First-principles data

Within B2GP-PLYP-D3(BJ)//ωB97X-D3(BJ), the gas-phase ion-pair formation e⁻ + HfF3(NMe2) → HfF2(NMe2)⁺ + F⁻ + e⁻ (remark: not checked against measurements) is found to have a 0 K thermochemical limit for the reaction of 10.32 eV.
W 6-mer on clean Si(100) reconstructed p(2×2) with buckled dimers (most stable cluster geometry obtained, surface reaction not included) was studied in HSE06+D3(BJ)//r2SCAN+rVV10 (remark: the same calculation in r2SCAN+rVV10 missed its lab check; an atom lies within the surface; rests on an intact structure that is metastable against reacting with the surface; the program warned about an electronic state), where its cluster binding energy per atom with respect to atoms in vacuum (> 0 if bound) equals 6.47 eV and its energy to split into supported clusters of 4 and 2 atoms equals 1.76 eV.
Within a collision-limit estimate on CCSD(T)//PBE0-D3(BJ), the gas-phase reaction GeCl3(hfac) → GeCl3 + hfac (hfac: hexafluoroacetylacetonato) (remark: not checked against measurements) is found to have a log10 of the upper-bound first-order rate constant (s⁻¹) in the high-pressure limit at 200 °C of -12.5, a log10 of the upper-bound first-order rate constant (s⁻¹) in the high-pressure limit at 300 °C of -6.7 and a log10 of the upper-bound first-order rate constant (s⁻¹) in the high-pressure limit at 400 °C of -2.6.
Within DD-r2SCAN, V_O in C-type Y2O3 (energetically preferred configuration in each charge state) (remark: not checked against measurements) is found to have a (+/0) CTL above the VBM of 4.97 eV, a pressure coefficient of the (+1/0) charge transition level with respect to the valence band edge of 4 meV/GPa and a d[E_C − ε(+1/0)]/dP of 25 meV/GPa.
low-density amorphous InGaZnO4 (mass density 5.53 g/cm³) containing an H_i defect (Fermi energy at E_C, chemical potential set by ½H2) was studied in r2SCAN (remark: a learned potential made the glass; not checked against measurements; some of its traps are shallow in r2SCAN, and may ionise in a larger cell), where its root-mean-square deviation of the formation energy from its site average, charge -1 equals 0.33 eV.
An O atom (bonded to 2 In and 2 Zn at 1.91 to 2.24 Å) in a-In–Ga–Zn–O with cation ratio In:Ga:Zn = 2:1:2 (quenched sample no. 2, free of defects) was studied in r2SCAN (remark: such values missed their lab check; a learned potential made the glass), where its ¹⁷O NMR quadrupolar coupling parameter C_Q equals -2.72 MHz and its EFG tensor asymmetry equals 0.55.
Within HSE06 on r2SCAN+rVV10 geometries, perovskite SrHfO3 ((001) film at +2% biaxial strain, space group Pnma) (remark: not checked against measurements) is found to have a calculated band gap of 5.7 eV.
the gas-phase reaction SiH2Br2 → SiHBr2 + H was studied in a collision-limit estimate on ωB97M-V//PBE0-D3(BJ) (remark: not checked against measurements), where its log10 of the upper-bound first-order rate constant (s⁻¹) in the high-pressure limit at 200 °C equals -24.5, its log10 of the upper-bound first-order rate constant (s⁻¹) in the high-pressure limit at 300 °C equals -17.2 and its log10 of the upper-bound first-order rate constant (s⁻¹) in the high-pressure limit at 400 °C equals -12.1.
A C atom (in a molecule with no bond to the surface; bonded to 3 C and Hf; one of 2 alike) of intact adsorbed Hf(MeCp)2Me(OMe) on OH-terminated α-cristobalite SiO2(101) bearing 4.9 single Si–OH groups per square nanometer (surface coverage 0.61 nm⁻²) was studied in r2SCAN+rVV10, where its length of the shortest carbon–carbon bond equals 1.41 Å, its d_max(C–C) equals 1.49 Å, its bond distance R(C–Hf) equals 2.59 Å and its height z (z = 0 at the top heavy atom of the adsorbate-free surface) equals 3.8 Å.
Within r2SCAN, polar orthorhombic (Pca21) HfO2 with uncompensated vacancies on 3.12% of the O sites (stress-free, Hf32O62 cell, uniform polarization reversal with oxygen crossing the cation planes, through Pbcm) (remark: the same calculation in r2SCAN+rVV10 missed its lab check; real films switch at far lower fields) is found to have an intrinsic coercive field from max. dE/dP along the path, forward switching of 17.2 MV/cm and an intrinsic coercive field for backward switching, from the steepest slope of the energy path of 17.2 MV/cm.
the Cu(111) (fcc)/ScAl(110) (CsCl-type) contact (bottom-to-top order, 20:7 surface-cell match, maximum strain 0.9%, 6° twist between close-packed rows of successive crystals) was studied in r2SCAN + Landauer transport (remark: this method missed its lab check on sharp joins of pure metals; an idealized interface), where its area-normalized resistance equals 2.77 fΩ m², its mean electron reflectivity seen from the lower Cu equals 80.0 %, its R̄ (incident from the upper ScAl) equals 42.7 % and its Landauer–Büttiker conductance per unit area equals 0.2219 ×10¹⁵ S/m².
Within r2SCAN ΔSCF on r2SCAN+rVV10 geometries, a Co atom (in C6H5CoO; bonded to 6 C, and to 2 Mo of the surface) of the adsorbed product of the step CoCp(CO)2 → Co(C5H5)(CO)* + CO* on bare Mo(110) (coverage 0.89 per nm²) (remark: not checked against measurements; the product may have lower forms; less sure for a transition metal in a compound) is found to have a core-level Co 2p3/2 binding-energy shift (relative to Co bonded to 7 C in gaseous CoCp(CO)2, after adding the adsorbate-free surface's work function) of -3.01 eV, an initial-state part of the Co 2p3/2 shift (relative to Co bonded to 7 C in gaseous CoCp(CO)2, after adding the adsorbate-free surface's work function) of 0.29 eV and a final-state (screening) part of the Co 2p3/2 shift (relative to Co bonded to 7 C in gaseous CoCp(CO)2, after adding the adsorbate-free surface's work function) of -3.30 eV.
Within ωB97M-V//ωB97X-D3(BJ), gaseous GeCl3(dmp) (name: trichloro(3-dimethylaminopropyl)germane) is found to have a N(2p) character of the hole left by vertical ionisation of 63 %, a H(1s) character of the hole left by vertical ionisation of 19 %, a C(2p) character of the hole left by vertical ionisation of 8 %, a N(2s) character of the hole left by vertical ionisation of 4 %, a Cl(3p) character of the hole left by vertical ionisation of 4 % and an RMS radius of the vertically ionized orbital of 1.7 Å.
Within r2SCAN+rVV10, SiH2(NEt2)2 adsorbed on 4H-SiC(0001), with one OH on each top Si atom (associative (non-dissociative) adsorption at 0.56 nm⁻²) (remark: an idealized termination) is found to have a net charge of the adsorbed species by Bader partitioning of 0.02 e and a ΔE_vac on adsorption of 0.24 eV.
Within B3LYP-D4/C-PCM, the transition state in the aqueous oxidation of the Ge-H bond of GeH(GeH3)2-H (a cluster model of germanium) by H2O2 (4 further explicit waters, etchant at 1 mol/L, one-step oxidation; at this point: Ge-O forms, H-O forms, Ge-H breaks, O-O breaks and 3 H transfers) is found to have a Ge-H bond distance (bond to the leaving group) of 1.656 Å, an imaginary-mode frequency ν_i (magnitude) of 843 1/cm, a Ge-O distance (forming bond) of 2.974 Å and a bond angle between the attacking and departing groups of 8 °.
polar orthorhombic (Pca21) HfO2 ((001) film at +1% biaxial strain, uniform polarization reversal with the polar and spacer layers swapping roles) was studied in LDA (remark: the same calculation in r2SCAN+rVV10 missed its lab check; real films switch at far lower fields), where its intrinsic coercive field from max. dE/dP along the path, forward switching equals 18.5 MV/cm and its intrinsic coercive field for backward switching, from the steepest slope of the energy path equals 18.2 MV/cm.
the gas-phase reaction SnCl3(NH2) → SnCl2(NH2) + Cl was studied in a collision-limit estimate on PBE0-D3(BJ) (remark: not checked against measurements), where its log10 of the upper-bound first-order rate constant (s⁻¹) in the high-pressure limit at 200 °C equals -21.1, its log10 of the upper-bound first-order rate constant (s⁻¹) in the high-pressure limit at 300 °C equals -14.5 and its log10 of the upper-bound first-order rate constant (s⁻¹) in the high-pressure limit at 400 °C equals -9.8.
Within RPBE//rev-vdW-DF2, AlH3Cl on Cu(111) (remark: the same calculation in rev-vdW-DF2 missed its lab check; some starts fell apart, so it may be short-lived) is found to have a formation energy w.r.t. Al(s) + HCl(g) + H2(g) of -1.22 eV.
Within LDA, wurtzite AlN with Sc on 41.7% of the cation sites ((0001) film at +1% biaxial strain, one quasi-random Al28Sc20N48 cell, single domain) (remark: not checked against measurements) is found to have an e31 of -0.99 C/m², an e15 of -0.14 C/m² and a substrate-clamped piezoelectric coefficient (e31,f) of -6.38 C/m².
A Hf atom (in C4H12HfN2; bonded to 2 N, and to 3 O of the surface) of the adsorbed product of the step O-H* + O-Hf(NMe2)3* → (O)2Hf(NMe2)2* + HNMe2 (earlier: Hf(NMe2)4 binds at O-H and loses NMe2 as HNMe2) on hydroxyl-terminated hexagonal La2O3(0001) with a surface OH density of 10.0 nm⁻² (surface coverage 0.83 nm⁻²) was studied in r2SCAN on r2SCAN+rVV10 geometries (remark: one of several forms of this termination; the surface is metastable, as it has a lower form; the product may have lower forms; a little less sure, as it converged slowly), where its q_Bader(Hf) with the core hole (hole charge included) equals 2.53 e and its adsorbate Bader electron gain in the core-hole state (overstates charge transfer) equals 0.49.
Within PW6B95-D3(BJ)//ωB97X-D3(BJ), the pre-reaction complex for the gas-phase abstraction reaction RuCl2(CO)3 + H → RuCl(CO)3 + HCl (spin-1/2 state) (remark: not checked against measurements) is found to have an enthalpy at 298 K with respect to the infinitely separated reactants of -132.3 kJ/mol.
RhCl(PF3)2(a) → Rh(PF3)2(a) + Cl(a) on the Rh(111) surface with a preadsorbed hydrogen density of 5.1 atoms/nm² (simulation cell of 1.57 nm² in the surface plane) was studied in RPBE//rev-vdW-DF2 (remark: the top lies below the separated reactants or products), where its apparent activation energy relative to the gas-phase reactant equals -1.44 eV and its ΔΔE_TS (covered − clean, each vs. gas phase) equals 0.17 eV.
[1-210](50-52) STGB of hcp Ru was studied in r2SCAN (remark: not checked against measurements), where its ideal work of separation equals 4.96 J m-2.
Within HSE06, interstitial H in the near-interface region of the Al2O3/Al0.25Ga0.75N(0001) system (5.0 Å into amorphous Al2O3 from interface 1, Ga face (0001) of Al0.25Ga0.75N against Al2O3, bonded to 1 O at charge +1 and to 2 Al at charge -1) (remark: one site in one model; one charge is only metastable; the H stays a proton, with its electrons on the stack's own atoms; this method missed its lab check) is found to have an ε(+1/0) − E_VBM, Al0.25Ga0.75N of 4.72 eV, a conduction band minimum of Al0.25Ga0.75N minus the (+1/0) charge transition level of -1.00 eV, a (+1/0) charge transition level above the VBM of amorphous Al2O3 of 5.34 eV and an E_c − E(+1/0), amorphous Al2O3 of 0.10 eV.
Within PBEsol, interstitial hydrogen at the prism-plane ⟨a⟩-type edge dislocation in hexagonal Ti (#194) (Burgers vector b = 1/3⟨11-20⟩, dislocation line ∥ [0001], glide plane (1-100), defect spacing along the line 9.2 Å) is found to have a bulk value of the shortest H bond length of 2.07 Å and a Löwdin charge of H in the bulk of -0.23 e.
Within r2SCAN+rVV10, orthorhombic antipolar HfO2 (space group No. 61, Pbca) containing silicon on 6.25% of its cation sites (lattice-matched to the polar phase's (111) plane under -2% biaxial strain, own minimum-energy orientation, cation disorder from a single Hf30Si2O64 SQS) is found to have an effective coordination number of silicon of 5.1, a mean bond distance of Si to its bonded neighbours of 1.799 Å, an effective coordination number of hafnium of 6.7, a mean bond distance of Hf to its bonded neighbours of 2.119 Å, an effective coordination number of oxygen of 3.2 and a mean bond distance of O to its bonded neighbours of 2.081 Å.
Within ωB97M-V/SMD//B3LYP-D4, aqueous-phase Si–N bond cleavage by H2O in the silicon nitride model cluster Si(NHSiH3)(NH2)2-NH2 (in neat water with 3 additional explicit waters, associative route) (remark: this method missed its lab check) is found to have an electronic energy change on forming the reactant complex from the isolated reactants of -37.7 kJ/mol, an electronic energy of TS1 (Si–O bond formation) relative to the isolated reactants of 27.4 kJ/mol, an electronic energy of adduct IM1 with respect to the separated reactants of -68.3 kJ/mol, an electronic energy ΔE of the second TS (transfer of H) measured from the separated reactants of -41.1 kJ/mol, a relative electronic energy of the second intermediate (adduct, separated reactants set to zero) of -57.2 kJ/mol and an electronic energy of TS3 (H transfer) relative to the separated reactants of -48.4 kJ/mol.
Within PBE0-D3(BJ), the gas-phase reaction Mo(O)Me4 → Mo(O)Me3 + Me is found to have a DH_298 (bond dissociation enthalpy) of 130.3 kJ/mol and an entropy of reaction, ΔS_rxn (T = 298 K, P = 1 bar) of 180 J/(mol K).
Within r2SCAN, w-AlN:Sc with Sc at 8.33% of cation sites ((0001) film, -1% epitaxial strain, one Al44Sc4N48 SQS supercell) (remark: not checked against measurements) is found to have an ε_⊥(0) relative to c at fixed strain of 8.06 and a static dielectric constant along c at fixed strain of 9.73.
Within PBEsol on r2SCAN geometries, Zn migration by the vacancy mechanism in TiN (Fm-3m) (on N's site, paired with a vacancy of N) (remark: the same calculation in r2SCAN missed its lab check) is found to have an activation energy of diffusion at a fixed vacancy concentration of 2.74 eV.
Within ωB97M-V//r2SCAN+rVV10, the reaction Mo(CO)6 → MoC6O6(NH2)* (in which the surface's Si-N bond parts, with what it took from the surface in brackets) at a full inhibitor layer of butanoic acid (bound by nPrCOOH + NH2* → C4H7O2* + NH3; 4.3 per nm²) on NH2/NH-terminated amorphous Si3N4 (4.3 NH2/nm², 4.3 NH/nm²) (lateral cell area: 1.16 nm²) (remark: not checked against measurements; its edge-sharing tetrahedra may be unusually reactive; one patch of a glass that a learned potential made; the slab has a lower form) is found to have a reaction energy from the separated reactants to the adsorbed products of 0.74 eV.
the elementary step CH3C(C)C(CH2)CH2* + * → CH2CCH2* + CH3CC* on Al-terminated RuAl(100) was studied in harmonic transition-state theory on RPBE//rev-vdW-DF2, where its log₁₀ of the forward rate constant k_f (s⁻¹) at 200 °C equals -1.2, its log₁₀ of the forward rate constant k_f (s⁻¹) at 300 °C equals 1.3, its log₁₀ of the forward rate constant k_f (s⁻¹) at 400 °C equals 3.2 and its common logarithm of the rate constant of the back reaction in s⁻¹ per site, at 300 °C and unit coverages equals 1.0.